DFT results

According to DFT-r2SCAN, Zr4Au2In5 in P2/m, no. 10 has a Zr 4d projected DOS at the Fermi level (states/eV per Zr atom) of 0.92, an Au 5d projected DOS at the Fermi level (states/eV per Au atom) of 0.10, an In 5s projected DOS at the Fermi level (states/eV per In atom) of 0.021 and an In 5p projected DOS at the Fermi level (states/eV per In atom) of 0.21.
At the DFT-r2SCAN level, K2PaNpO6 in Fm-3m shows a magnetic moment on the neptunium atom of 1.83 μB and a magnetic moment on the oxygen atom of -0.03 μB.
According to r²SCAN shifted to the HSE06 gap, Si (elemental silicon) in C2/m, no. 12 has a calculated absorption threshold measured from the band-gap energy of 1.41 eV, a lowest photon energy with direct absorption coefficient α_dir ≥ 10 μm⁻¹ of 2.94 eV, a direct-transition absorption coefficient α(589 nm) of 0.78 per μm and a limiting efficiency of a 0.5-micrometre-thick solar cell based on the direct absorption spectrum of 8.7 %.
At the DFT-r2SCAN level, NbW8 in I4/mmm shows a C_abs/V of a small sphere in water (400–700 nm) of 11 μm²/μm³ and a C_abs/V of a small sphere in water (700–1350 nm) of 4.7 μm²/μm³.
According to DFT-r2SCAN, V2Ni3Si in R-3m, no. 166 has a V_zz at the V nucleus of -0.78 ×10²¹ V/m², a quadrupole asymmetry parameter for vanadium of 0.00, an abs(C_Q) for V of 0.981 MHz, a frequency of the uppermost V NQR line of 0.210 MHz, a V_zz at the Ni nucleus of 1.52 ×10²¹ V/m² and a quadrupole asymmetry parameter for nickel of 0.78.
According to DFT-r2SCAN, MgIn12Sn6 in R-3, no. 148 has a mean atoms-in-molecules (AIM) basin volume for Mg of 7.5 Å^3, a mean atoms-in-molecules (AIM) basin volume for In of 27.1 Å^3 and a mean atoms-in-molecules (AIM) basin volume for Sn of 31.1 Å^3.
According to DFT-r2SCAN, Mg3Ag4 in R-3, no. 148 has a C_abs/V of a small sphere in water (400–700 nm) of 16 μm²/μm³ and a C_abs/V of a small sphere in water (700–1350 nm) of 1.5 μm²/μm³.
At the DFT-r2SCAN level, HfCuAuZn in F-43m, no. 216 shows a density of states at the Fermi level with spin-orbit coupling of 0.35 per eV per atom.
At the DFT-r2SCAN level, FeNi2AuN in P4/mmm, no. 123 shows a calculated E_g^SOC of 0.00 eV.
According to DFT-r2SCAN, YFeAl in Imma has an ω_p of 2.58 eV, a √⟨v_F²⟩ of 2.93 ×10⁵ m/s, a ρλ of 23.8 ×10⁻¹⁶ Ω m², a minimum plasma energy ħω_p of 2.35 eV, a maximum Drude plasma frequency of 2.85 eV and a resistivity–mean free path product along the best axis of 20.3 ×10⁻¹⁶ Ω m².
At the r²SCAN+rVV10 level, K2Tl3AgBr6 in C2/m, no. 12 shows a DOS-weighted average of E − E_VBM over occupied Ag 4d states of -2.00 eV, a Br 4p orbital occupancy per atom of 5.5 and a DOS-weighted average of E − E_VBM over occupied Br 4p states of -1.97 eV.
According to DFT-HSE06, Cs2HgOH in P21/m has a calculated E_g^SOC of 0.00 eV.
At the DFT-r2SCAN level, CoCrTeO6 in P-31c shows a mean Co spin magnetic moment including the spin polarization it induces of 3.24 μB and a mean Cr spin magnetic moment including the spin polarization it induces of 2.24 μB.
At the DFT-r2SCAN level, Sc3IrIn3Ge2 in P-62m shows a ρλ figure of merit along the worst transport axis of 35.9 ×10⁻¹⁶ Ω m².
At the DFT-r2SCAN level, Ti3Fe2In in P4/mmm shows an avg. Im ε_inter for λ from 800 to 2500 nm of 29.
At the r²SCAN+rVV10 level, K2SnSbH in P2_1/m, no. 11 shows a Sb 5s orbital occupancy per atom of 1.7, a DOS-weighted average of E − E_VBM over occupied Sb 5s states of -8.74 eV, a Sb 5p orbital occupancy per atom of 4.0, a DOS-weighted average of E − E_VBM over occupied Sb 5p states of -1.76 eV, a H 1s orbital occupancy per atom of 1.2 and a DOS-weighted average of E − E_VBM over occupied H 1s states of -4.81 eV.
According to DFT-r2SCAN, BaAgAlSn2 in I-4m2, no. 119 has a reflectivity at 450 nm of 56 %, a reflectivity at 550 nm of 56 %, a reflectivity at 633 nm of 55 % and a reflectivity at 650 nm of 54 %.
According to DFT-HSE06, La2ZnPdO6 in R-3, no. 148 has a calculated energy band gap of 3.05 eV.
At the DFT-r2SCAN level, RuSn2 in I4/mcm, no. 140 shows an ε_2 at 3 eV excluding the intraband (Drude) term of 13 and an ε_2 at 5 eV excluding the intraband (Drude) term of 16.
According to r²SCAN shifted to the HSE06 gap, breathing pyrochlore LiGaCr4S8 has a n(0) of 2.78, an ε_∞ of 7.71, an optical constant n at 589 nm of 3.16, a lowest photon energy with direct absorption coefficient α_dir ≥ 1 μm⁻¹ of 2.26 eV, a calculated absorption threshold measured from the band-gap energy of 0.13 eV and a lowest photon energy with direct absorption coefficient α_dir ≥ 10 μm⁻¹ of 2.66 eV.
According to DFT-HSE06, NdSmO2Se in P3m1, no. 156 (remark: 4f levels left out) has a calculated minimum direct band gap of 3.57 eV.
According to DFT-r2SCAN, Mn6AlGe in Pm-3, no. 200 has a Mn 3d orbital occupancy per atom of 5.7, an occupied Mn 3d band centre relative to E_F of -2.83 eV, an Al 3p orbital occupancy per atom of 2.9, an occupied Al 3p band centre relative to E_F of -3.11 eV, a Ge 4s orbital occupancy per atom of 1.5 and an occupied Ge 4s band centre relative to E_F of -9.51 eV.
According to r²SCAN+rVV10, BaSrCdAs2 in Cmc21 has a V_zz at the Ba nucleus of 7.51 ×10²¹ V/m², a quadrupole asymmetry parameter for barium of 0.44, an abs(C_Q) for Ba of 42.9 MHz, a frequency of the uppermost Ba NQR line of 22.1 MHz, a V_zz at the Sr nucleus of 2.96 ×10²¹ V/m² and a quadrupole asymmetry parameter for strontium of 0.21.
At the r²SCAN+U+rVV10 shifted to the HSE06 gap level, RbCo2PdBr8 in P-1, no. 2 shows a n(0) of 2.37, an ε_∞ of 5.63, an optical constant n at 589 nm of 2.43, a Δn(λ → ∞) of 0.159, a birefringence at 589 nm of 0.452 and a lowest photon energy with direct absorption coefficient α_dir ≥ 1 μm⁻¹ of 1.16 eV.
At the r²SCAN+rVV10 level, GeOSe in C2, no. 5 shows an effective hole mass along a direction tilted 7° from the normal to the a–b plane of 0.94 m₀, a m*_h,b of 1.5 m₀ and an effective hole mass along a direction 7° from the a axis of 2.5 m₀.
At the r²SCAN+SOC level, Na2Li2PtO4 in C2/m, no. 12 shows an E_g (r2SCAN+SOC) of 1.74 eV.
According to DFT-r2SCAN, W2CoIr5 in Amm2 has an E_f of -0.30 eV per atom.
According to r²SCAN+rVV10, C6H18ClN3O7S in P31c, no. 159 has a N 2p orbital occupancy per atom of 3.9, a DOS-weighted average of E − E_VBM over occupied N 2p states of -6.85 eV, a S 3p orbital occupancy per atom of 1.2, a DOS-weighted average of E − E_VBM over occupied S 3p states of -5.90 eV, a Cl 3p orbital occupancy per atom of 5.7 and a DOS-weighted average of E − E_VBM over occupied Cl 3p states of -0.23 eV.
According to DFT-r2SCAN, Li2ZrAs2 in P-3m1, no. 164 has an average Li Bader charge of 0.86 e, an average Zr Bader charge of 1.85 e and an average As Bader charge of -1.78 e.
According to DFT-r2SCAN, YCu5Au7 in Imm2, no. 44 has a ρλ figure of merit along the worst transport axis of 17.7 ×10⁻¹⁶ Ω m².
According to DFT-r2SCAN, Mg2Au3 in I4/mmm, no. 139 has an average Mg Bader charge of 1.63 e and an average Au Bader charge of -1.09 e.
According to DFT-r2SCAN, HfCrGe in I4/mmm, no. 139 has an atomic volume of 16.8 Å³ per atom.